Calculations on interstitial H near the interface of pseudomorphic Si0.5Ge0.5 on Si(001) (1.4 Å into the Si0.5Ge0.5 from interface 1, bonded to 1 Ge + 1 Si at charge +1, bonded to 1 Si at charge -1, Fermi level at the VBM of Si0.5Ge0.5, against H2 molecules) with HISS (remark: one site in one model; not checked against measurements) yield a formation energy (charge 0) of 1.92 eV and a formation energy (charge -1) of 2.09 eV. With HSE06-D3(BJ)//r²SCAN+rVV10, we obtain for the reaction [C2H5O]* + MoCl5 → Cl* + [C2H5O]MoCl4 at a full inhibitor layer of ethanol (bound by EtOH + OH* → C2H5O* + H2O; 5.9 per nm²), less one molecule per cell, on amorphous HfO2 with 6.7 OH per nm² (1.19 nm² cell) (remark: not checked against measurements; a structure isn't fully relaxed; from a constrained structure, not a true saddle; one patch of a glass that a learned potential made; the top may be a constrained point on the way into the layer) a transition-state energy (relative to the separated reactants) of -0.28 eV. With B3LYP-D4/C-PCM with no outer waters, we obtain for [Cu(C3H10N2)(H2O)3]²⁺(aq) (square pyramidal, doublet, ligand bound by 2 amine N; ligand, in any protonation state: 1,3-diaminopropane) (remark: a structure keeps a stray imaginary mode) a highest harmonic wavenumber of 3838 cm-1. With LAK with a full core hole on r²SCAN geometries, we obtain for the mean spectrum of 32 random O atoms in In-Ga-O in the amorphous phase (In:Ga at. ratio 3:1) (defect-free model, absolute energies fixed by the experimental peak of ZnO, 1 eV broadening applied) (remark: not checked against measurements; a learned potential made the glass) a peak cross-section of the O K-edge absorption (1st of 2 peaks) of 0.95 Mb and a peak cross-section of the O K-edge absorption (2nd of 2 peaks) of 0.68 Mb. Calculations on a Zn atom (bonded to 5 O; to 4 O without the defect; 3.65 Å from the defect) at an O vacancy holding two H (charge 0; as two H on metals; the missing O was bonded to 2 Ga and 1 Zn; nearest metals Zn at 1.9 Å, Ga at 1.9 Å, Ga at 2.1 Å, Ga at 3.0 Å and Ga at 3.1 Å) in amorphous 1:1:4 indium-gallium-zinc oxide with LAK on r²SCAN geometries (remark: such values missed their lab check; a learned potential made the glass; includes a lasting rearrangement of the glass; the sign means little, as η is near 1) yield a quadrupole coupling C_Q of ⁶⁷Zn of 12.2 MHz. With LAK, we obtain for LiCaGe2 (space group Pnma) (r2SCAN-optimized geometry with lattice parameters b < a < c) a ballistic conductance per area (across the (001) plane) of 0.186 ×10¹⁵ S/m², a ballistic conductance per area (across the (100) plane) of 0.202 ×10¹⁵ S/m², a ballistic conductance per area (across the (010) plane) of 0.332 ×10¹⁵ S/m², a ballistic conductance per area (across the (110) plane) of 0.330 ×10¹⁵ S/m², a ballistic conductance per area (across the (101) plane) of 0.191 ×10¹⁵ S/m² and a ballistic conductance per area (across the (011) plane) of 0.323 ×10¹⁵ S/m². With harmonic transition-state theory on optB88-vdW//rev-vdW-DF2, we obtain for the reaction SiI(CH3)3* → Si(CH3)3* + I* on Mo(110) (remark: the same calculation in rev-vdW-DF2 missed its lab check on barriers) a log10 of the forward rate constant in s⁻¹ (200 °C) of 10.4, a log10 of the forward rate constant in s⁻¹ (300 °C) of 10.7, a log10 of the forward rate constant in s⁻¹ (400 °C) of 10.9, a log10 of the backward rate constant in s⁻¹ (300 °C, per site at unit coverages) of -3.0 and a log10 of the reaction probability per collision from the gas (300 °C) of 0.0. Calculations on the gas-phase reaction SeH(NiPr2) → SeH(NHiPr) + propene with ωB97M-V//PBE0-D3(BJ) (remark: not checked against measurements) yield a reaction enthalpy at 298 K of 66.9 kJ/mol, a Gibbs energy of reaction at 298 K and 1 bar of 10 kJ/mol, a Gibbs energy of reaction at 500 K and 1 bar of -29 kJ/mol and a Gibbs energy of reaction at 700 K and 1 bar of -68 kJ/mol. With PBEsol, we obtain for wurtzite AlN with B on 4.17% of the cation sites and La on 4.17% of the cation sites (stress-free, one quasi-random Al44B2La2N48 cell) a longitudinal sound speed along c at open circuit of 10.18 km/s. Calculations on the reaction CCN* → CN* + C* on Ru(0001) with optB88-vdW//rev-vdW-DF2 (remark: not checked against measurements) yield a reaction energy (each species adsorbed separately) of -0.58 eV. With transition-state theory on r²SCAN+rVV10 with PBEsol's prefactor, we obtain for one adsorbed Rh atom at an A-type step (square, {100}-like step face) on Rh(111) (remark: this method missed its lab check on barriers; the slab's magnetism may be an artefact) a rate per path of hopping on the terrace (25 °C) of 3.9e+09 s⁻¹, a rate per path of hopping on the terrace (100 °C) of 1.4e+10 s⁻¹ and a rate per path of hopping on the terrace (250 °C) of 6.1e+10 s⁻¹. Calculations on S_i diffusion in β-silicon nitride (space group P6_3/m) (path: the lowest for long-range travel along one line, charge -2) with HSE06 (remark: a rival form or path lies close; not checked against measurements) yield a lowest principal value of the saddle's elastic dipole less the ground state's orientation average (positive if it expands the crystal) of -2.7 eV, a middle principal value of the saddle's elastic dipole less the ground state's orientation average (positive if it expands the crystal) of -0.9 eV and a highest principal value of the saddle's elastic dipole less the ground state's orientation average (positive if it expands the crystal) of 3.1 eV. Calculations on gaseous CH3C(O)OCH2 with ωB97M-V//ωB97X-D3(BJ) (remark: not checked against measurements; a structure keeps a stray imaginary mode) yield an adiabatic electron affinity of 0.55 eV. Calculations on the isolated neutral Te–Ir diatomic system (lowest state identified, negative values mean the iridium end is negative) with scalar-relativistic r²SCAN yield a dipole moment (0.9 Å apart) of -3.41 D, a dipole moment (1 Å apart) of -2.44 D, a dipole moment (1.1 Å apart) of -1.39 D, a dipole moment (1.2 Å apart) of -0.70 D, a dipole moment (1.3 Å apart) of -1.38 D and a dipole moment (1.4 Å apart) of -0.76 D. With r²SCAN + Boltzmann transport with a constant mean free path, we obtain for NbPt3 (space group Pmmn) (r2SCAN-relaxed structure, a < c < b) (remark: this method missed its lab check; so anisotropic that a polycrystal's value can lie far from the mean) an apparent carrier density from the size of the mean Hall coefficient at 295 K of 2.06 ×10²² cm⁻³ and a Hall mobility at 295 K per nm of mean free path of 2.03 cm²/(V s). Calculations on wurtzite GaN with 4.17% Zn and 4.17% Sn on the cation sublattice (cell and ions relaxed to zero stress, single Ga44Zn2Sn2N48 SQS cell) with HSE06 (remark: not checked against measurements) yield a static permittivity perpendicular to c (at fixed strain) of 9.48 and a static permittivity along c (at fixed strain) of 10.56. With B3LYP-D4/C-PCM, we obtain for the second transition state in the aqueous cleavage of the Si-N bond of Si(NH2)F2-NH2 (a cluster model of silicon nitride) by water (3 further explicit waters, in pure water, associative path; at this point: H transfer) a Si-N distance (bond to the leaving group) of 1.753 Å and a magnitude of the imaginary frequency of 329 cm-1. Calculations on the aqueous cleavage of the Si-O bond of Si(OH)3-OAl(OH)3⁻ (a cluster model of a silicate of Al) by H3PO4 (microsolvated by 3 extra waters, 1 mol/L etchant, associative route) with ωB97M-V/SMD//B3LYP-D4 (remark: this method missed its lab check; includes the metal's uptake of water; the metal may hold too few waters; forms with a further bridge, which can be much lower, were left out) yield an electronic energy of the reactant complex relative to the separated reactants of -106.6 kJ/mol, an electronic energy of the first transition state relative to the separated reactants (Si-O forms) of -28.5 kJ/mol, an electronic energy of the first intermediate relative to the separated reactants (adduct) of -44.3 kJ/mol, an electronic energy of the second transition state relative to the separated reactants (H transfer) of -27.0 kJ/mol, an electronic energy of the second intermediate relative to the separated reactants (adduct) of -45.2 kJ/mol and an electronic energy of the third transition state relative to the separated reactants (Si-O breaks) of -38.1 kJ/mol. With RPBE//rev-vdW-DF2, we obtain for the elementary step CH2CH* → CH2* + CH* on NiAl(110) with mixed Al/Ni termination an activation barrier from the adsorbed reactant of 1.16 eV. With r²SCAN+rVV10, we obtain for an inhibitor layer of HCOOH (bound by HCOOH → CHO2* + ½ H2) on clean (100) surface of TiN (1.78 nm² surface unit cell) (remark: this method missed its lab check on layers' densities and losses; its electronic state is in doubt) a saturation coverage (until sites run out or further molecules gain over 1.5 eV less than the first) of 5.6 molecules per nm². Calculations on PCl3 adsorbed on hydroxylated anatase TiO2(001), with 4.7 terminal OH per nm² (coverage 0.78 per nm², intact) with rev-vdW-DF2//r²SCAN+rVV10 (remark: not checked against measurements; the real surface's reconstruction is left out) yield an adsorption energy (negative if bound) of -0.44 eV. Calculations on Al on Si's site next to interstitial O in 4H-SiC (space group P63mc) (4H polytype, charge 0, spin 1/2, on the quasi-cubic site of Si, about Cs symmetry, nucleus: C with 1 O at 1.37 Å, 2 Si at 1.82 Å and 1 Al at 2.36 Å, with the most spin) with HSE06 yield an isotropic ¹³C hyperfine coupling a of 78.3 MHz, an axial ¹³C hyperfine coupling b (A∥ = a + 2b) of 66.6 MHz, a net spin on the atom (in its Voronoi cell) of 0.661 electrons, a net s spin on the atom (in its PAW sphere) of 0.023 electrons and a net p spin on the atom (in its PAW sphere) of 0.356 electrons. Calculations on an O atom (bonded to 2 In and 1 Ga at 1.84 to 2.20 Å) in amorphous 2:1:2 indium-gallium-zinc oxide (quenched structure 3, no defects) with r²SCAN with semicore states (remark: such values missed their lab check; a learned potential made the glass) yield a quadrupole coupling C_Q of ¹⁷O of 5.74 MHz. With HSE06, we obtain for the Σ25 (534)[11-2] symmetric tilt grain boundary in diamond-cubic Si (remark: from thin grains and few k-points, so it can be tenths of an eV off) a calculated band gap of 1.37 eV, a highest occupied level relative to the bulk valence band maximum of 0.03 eV and a lowest empty level relative to the bulk conduction band minimum of 0.26 eV. With r²SCAN ΔSCF on r²SCAN+rVV10 geometries, we obtain for a C atom (in C2H5Zn; bonded to 3 H and C) of reacted ZnEt2 (split into C2H5Zn (on Ge) and C2H5 (on Ge)) on bare Ge(100), with buckled dimers (p(2×2)) (coverage 0.78 per nm²) (remark: not checked against measurements; other products may be lower) a core-level C 1s binding-energy shift (relative to C bonded to 3 H and C in gaseous ZnEt2) of -1.28 eV, an initial-state part of the C 1s shift (relative to C bonded to 3 H and C in gaseous ZnEt2) of 0.44 eV and a final-state (screening) part of the C 1s shift (relative to C bonded to 3 H and C in gaseous ZnEt2) of -1.72 eV. With r²SCAN ΔSCF, we obtain for Li on Zn's site in wurtzite ZnO (space group P63mc) (charge -1, atom: Zn with 4 O at 1.93 to 2.01 Å, 3.2 Å from the defect) (remark: such values missed their lab check, which had only other elements) a core-level Zn 2p binding-energy shift (relative to the perfect crystal) of -0.51 eV, an initial-state part of the Zn 2p shift (relative to the perfect crystal) of -0.51 eV and a final-state (screening) part of the Zn 2p shift (relative to the perfect crystal) of 0.00 eV. With ωB97M-V//ωB97X-D3(BJ), we obtain for the gas-phase dissociative electron attachment e⁻ + MoMeF5 → MoMeF4 + F⁻ (remark: not checked against measurements) a thermochemical threshold energy at 0 K of -0.23 eV. Calculations on an O atom (bonded to 2 Al at 1.84 to 1.85 Å and 1 W at 2.17 Å; 3.1 Å from the defect's centre; 2.2 Å into the amorphous Al2O3 from the electrode's outer plane) at Al on W's site (in the electrode's outer plane) in a stack of a-Al2O3 between two W(110) contacts (6.2 extra O/nm²) with PBEsol ΔSCF on r²SCAN geometries (remark: atoms' shifts narrowly missed their lab check; one small model of the interface; the stack has a lower, rebuilt form; includes a wider rearrangement of the stack; the oxide's binding energies are probably too high) yield a core-level O 1s binding energy (from the Fermi level, calibrated to one measured line) of 530.75 eV. Calculations on Cd-doped tetragonal (P42/nmc) ZrO2 with Cd on 6.25% of cation sites and compensating vacancies on 3.12% of O sites (cell and ions relaxed to zero stress, single Zr30Cd2O62 SQS cell) with r2SCAN (remark: the same calculation in r2SCAN+rVV10 missed its lab check) yield a mean static permittivity (at fixed strain) of 50.2, a lowest principal static permittivity (at fixed strain) of 22.6, a middle principal static permittivity (at fixed strain) of 54.3 and a highest principal static permittivity (at fixed strain) of 73.6. With r2SCAN, we obtain for amorphous indium zinc oxide (In:Zn = 2:1 in atomic ratio) with interstitial oxygen (charge 0, as a peroxide ion, with O bonded to In at 2.07 Å, In at 2.37 Å, and O bonded to Zn at 2.02 Å, In at 2.26 Å, In at 2.28 Å) (remark: a learned potential made the glass) a O-O bond length of 1.475 Å, a highest harmonic wavenumber of the defect's atoms, with the host held of 858 cm-1 and a mean Bader charge of that O of -0.70 e. With r²SCAN ΔSCF on r²SCAN+rVV10 geometries, we obtain for an O atom (in C4H10AlO; bonded to C and Al, and to Al of the surface) of reacted AlMe2(OiPr) (split into C4H10AlO (on Al and Ru) and CH3 (on Ru)) on bare RuAl (110) substrate (surface coverage 1.00 nm⁻²) (remark: its lab check passed, but had no case like this; other products may be lower) a core-level O 1s binding energy (from the Fermi level, calibrated to one measured line) of 531.50 eV. With PBE0-D3(BJ)//ωB97X-D3(BJ), we obtain for gaseous OBr2 (name: oxygen dibromide) an adiabatic ionization energy of 9.92 eV.